According to r2SCAN+rVV10, holmium monosulfide (100) on a dinickel silicide (001) substrate has a work of separation (WoS) of 2.46 J/m^2, a shortest distance across the interface of 2.43 Å and a work function difference (film minus the substrate) of -1.88 eV.
At the r2SCAN+rVV10 level, PtCoO2 (01-12) on a LiPb (11-20) substrate shows a work of separation (WoS) of 2.07 J/m^2, a shortest distance across the interface of 1.93 Å and a work function difference (film minus the substrate) of 1.21 eV.
At the r2SCAN+rVV10 level, R-3m CdCN2(01-12) on P63/mmc MoSe2(0001) shows a work of separation (WoS) of 0.38 J/m^2, a shortest distance across the interface of 3.11 Å and an interfacial dipole energy of 0.22 eV.
At the r2SCAN+rVV10 level, antimony selenide (100) on an indium arsenide (100) substrate shows a work of separation (WoS) of 0.29 J/m^2, a shortest distance across the interface of 2.83 Å and an interfacial dipole energy of -0.34 eV.
At the r2SCAN+rVV10 level, a bilayer of CrAgP2Se6 (remark: this method failed a lab check: work of separation) shows a reversible work of separation per unit interface area of 0.259 J/m^2.
According to r2SCAN+rVV10, hexagonal cadmium sulfide (11-20) on an aluminum fluoride (01-12) substrate has a work of separation (WoS) of 0.95 J/m^2, a shortest distance across the interface of 2.26 Å and an interfacial dipole energy of -2.09 eV.
According to r2SCAN+rVV10, Pm-3m YbIn(100) on I4/mmm Mn3Ga(001) has a work of separation (WoS) of 2.61 J/m^2, a shortest distance across the interface of 2.81 Å and a work function difference (film minus the substrate) of -0.10 eV.
According to r2SCAN+rVV10, gadolinium niobate (22-1) on a Bi4O7 (010) substrate has a work of separation (WoS) of 1.22 J/m^2, a shortest distance across the interface of 2.31 Å and an interfacial dipole energy of 1.70 eV.
At the r2SCAN+rVV10 level, VNi3 (001) on an erbium arsenide (100) substrate shows a work of separation (WoS) of 2.62 J/m^2, a shortest distance across the interface of 2.45 Å and a work function difference (film minus the substrate) of 0.48 eV.
At the r2SCAN+rVV10 level, the tin (100)/Mo-terminated trimolybdenum silicide (001) interface shows an interfacial cleavage energy of 2.66 J/m^2, a min(W_sep, 2γ_metal) of 1.19 J/m^2, a contact angle of 0 degrees and an interfacial distance of 1.63 Å.
According to r2SCAN+rVV10, Bi4Te3 (10-14) on a magnesium hydride (100) substrate has a work of separation (WoS) of 0.35 J/m^2, a shortest distance across the interface of 1.90 Å and an interfacial dipole energy of 0.36 eV.
According to r2SCAN+rVV10, C2/m As2Te3(001) on I41/amd TbAsO4(100) has a work of separation (WoS) of 0.31 J/m^2, a shortest distance across the interface of 2.82 Å and an interfacial dipole energy of -0.22 eV.
At the r2SCAN+rVV10 level, the bismuth (0001)/Ti-terminated Ti2GaC (0001) interface shows an interfacial cleavage energy of 1.87 J/m^2, a min(W_sep, 2γ_metal) of 0.62 J/m^2, a contact angle of 0 degrees and an interfacial distance of 2.43 Å.
At the r2SCAN+rVV10 level, hexagonal boron nitride (0001) on a Mg4Nb2O9 (0001) substrate shows a work of separation (WoS) of 0.51 J/m^2, a shortest distance across the interface of 2.50 Å and an interfacial dipole energy of -0.50 eV.
According to r2SCAN+rVV10, P42/mnm IrO2(110) on Fd-3m Ge(100) (remark: this method failed a lab check: work of separation) has a work of separation (WoS) of 2.38 J/m^2.
At the r2SCAN+rVV10 level, LaGa2 (10-12) on a germanium (100) substrate (remark: this method failed a lab check: work of separation) shows a work of separation (WoS) of 2.21 J/m^2.
At the r2SCAN+rVV10 level, HfSiS (001) on an yttrium dihydride (110) substrate shows a work of separation (WoS) of 1.43 J/m^2, a shortest distance across the interface of 2.68 Å and a work function difference (film minus the substrate) of 3.01 eV.
At the r2SCAN+rVV10 level, trivanadium silicide (110) on a RbTmS2 (10-11) substrate (remark: this method failed a lab check: work of separation) shows a work of separation (WoS) of 1.34 J/m^2.
According to r2SCAN+rVV10, 1T'-MoTe2 (001) on a NbAu2 (10-10) substrate has a work of separation (WoS) of 1.79 J/m^2, a shortest distance across the interface of 2.64 Å and a work function difference (film minus the substrate) of 0.70 eV.
At the r2SCAN+rVV10 level, vanadium monoboride (111) on a dicalcium silicate (100) substrate (remark: this method failed a lab check: work of separation) shows a work of separation (WoS) of 1.18 J/m^2.
According to r2SCAN+rVV10, P63/mmc MoS2(0001) on Fm-3m PbSe(111) has a work of separation (WoS) of 0.28 J/m^2, a shortest distance across the interface of 3.23 Å and an interfacial dipole energy of 0.78 eV.
At the r2SCAN+rVV10 level, bismuth oxyselenide (101) on an AgCu2PS4 (010) substrate shows a work of separation (WoS) of 0.43 J/m^2, a shortest distance across the interface of 2.04 Å and an interfacial dipole energy of -0.90 eV.
At the r2SCAN+rVV10 level, magnesium cyanamide (01-12) on a monoclinic bismuth vanadate (110) substrate shows a work of separation (WoS) of 0.44 J/m^2, a shortest distance across the interface of 2.20 Å and an interfacial dipole energy of 0.41 eV.
According to r2SCAN+rVV10, zinc telluride (110) on an Al5C3N (0001) substrate has a work of separation (WoS) of 0.26 J/m^2, a shortest distance across the interface of 2.16 Å and an interfacial dipole energy of 0.66 eV.
According to r2SCAN+rVV10, the nickel (001)/Pd-terminated PdCoO2 (0001) interface has an interfacial cleavage energy of 5.12 J/m^2, a min(W_sep, 2γ_metal) of 5.12 J/m^2, a contact angle of 41 degrees and an interfacial distance of 2.00 Å.
At the r2SCAN+rVV10 level, hexagonal cobalt (0001) on an aluminum antimonide (110) substrate (remark: this method failed a lab check: work of separation) shows a work of separation (WoS) of 2.04 J/m^2.
At the r2SCAN+rVV10 level, nickel subsulfide (21-31) on a Te4O9 (0001) substrate (remark: this method failed a lab check: work of separation) shows a work of separation (WoS) of 0.28 J/m^2.
At the r2SCAN+rVV10 level, P6/mmm ScB2(10-11) on R-3m Bi4Te3(10-11) (remark: this method failed a lab check: work of separation) shows a work of separation (WoS) of 1.59 J/m^2.
At the r2SCAN+rVV10 level, AlInN2 (010) [wurtzite (10-10)] on an AlGaN2 (100) [wurtzite (11-20)] substrate shows a work of separation (WoS) of 1.84 J/m^2, a shortest distance across the interface of 1.60 Å and an interfacial dipole energy of 0.11 eV.
At the r2SCAN+rVV10 level, hafnium disilicide (010) on a PtAl (100) substrate shows a work of separation (WoS) of 2.83 J/m^2, a shortest distance across the interface of 2.45 Å and a work function difference (film minus the substrate) of -0.28 eV.
According to r2SCAN+rVV10, the gold (001)/N-terminated ditantalum nitride (−12−11) interface has an interfacial cleavage energy of 2.70 J/m^2, a min(W_sep, 2γ_metal) of 2.70 J/m^2, a contact angle of 21 degrees and an interfacial distance of 1.53 Å.
At the r2SCAN+rVV10 level, P63/mmc Lu(10-11) on Pm-3m Ca3SnO(110) (remark: this method failed a lab check: work of separation) shows a work of separation (WoS) of 1.03 J/m^2.